{"formula": "CdHg2ZnTe4", "sg": "R3m", "xc": "MACE-MPA-0 (machine-learned potential)", "shear modulus (VRH average) [GPa]": 14.17, "aggregate Young's modulus Y (VRH) [GPa]": 37.60, "C11 [GPa]": 58.85, "C12 [GPa]": 26.65, "C13 [GPa]": 22.05, "C33 [GPa]": 66.85}
{"formula": "CaTiSeO6", "sg": "P-31m", "xc": "SevenNet-0 (machine-learned potential)", "shear modulus (VRH average) [GPa]": 29.43, "aggregate Young's modulus Y (VRH) [GPa]": 78.77, "highest Γ-point phonon frequency of the simulation cell [cm-1]": 713.9, "total energy with respect to the P312-ordered phase [meV per atom]": 176.2, "Poisson's ratio (Voigt–Reuss–Hill average)": 0.338, "polycrystalline longitudinal elastic wave velocity vl [km/s]": 5.674}
{"formula": "Zr4N5", "sg": "I4/m, #87", "xc": "PET-OMAD-S (machine-learned potential)", "shear modulus (VRH average) [GPa]": 133.9, "aggregate Young's modulus Y (VRH) [GPa]": 329.4, "C11 [GPa]": 362.6, "C12 [GPa]": 53.16, "C13 [GPa]": 151.9, "C33 [GPa]": 429.9}
{"formula": "Cr9Hf2Sc", "sg": "R-3m, #166", "xc": "MACE-MPA-0 (machine-learned potential)", "shear modulus (VRH average) [GPa]": 71.44, "aggregate Young's modulus Y (VRH) [GPa]": 191.0, "C11 [GPa]": 300.2, "C12 [GPa]": 138.7, "C13 [GPa]": 147.1, "C33 [GPa]": 293.4}
{"formula": "Pt2NiCu", "sg": "P-1, #2", "xc": "PET-OMat-S (machine-learned potential)", "shear modulus (VRH average) [GPa]": 64.21, "aggregate Young's modulus Y (VRH) [GPa]": 173.9, "Poisson's ratio (Voigt–Reuss–Hill average)": 0.354, "polycrystalline longitudinal elastic wave velocity vl [km/s]": 4.261, "polycrystalline shear wave velocity [km/s]": 2.025, "Debye temperature ΘD from the average sound velocity [K]": 284.2}
{"formula": "Li2BeSn", "sg": "F-43m", "xc": "r²SCAN", "shear modulus (VRH average) [GPa]": 47.48, "aggregate Young's modulus Y (VRH) [GPa]": 109.1, "C11 [GPa]": 95.96, "C12 [GPa]": 29.61, "C44 [GPa]": 60.39}
{"formula": "Cu3W2Ti2", "sg": "P3m1, #156", "xc": "PET-MAD-S 1.6 (machine-learned potential)", "shear modulus (VRH average) [GPa]": 81.65, "aggregate Young's modulus Y (VRH) [GPa]": 210.2, "C11 [GPa]": 298.0, "C12 [GPa]": 126.7, "C13 [GPa]": 82.17, "C33 [GPa]": 303.6}
{"formula": "Pd3IrGe2Si2", "sg": "P4mm, #99", "xc": "PET-OMat-S (machine-learned potential)", "shear modulus (VRH average) [GPa]": 38.44, "aggregate Young's modulus Y (VRH) [GPa]": 106.1, "C11 [GPa]": 159.2, "C12 [GPa]": 149.8, "C13 [GPa]": 120.5, "C33 [GPa]": 227.7}